Simulation summary

Nb2CN [I4/mmm, tetragonal] | revPBE | density of states within about 0.4 eV of the Fermi level 0.439 states/eV per atom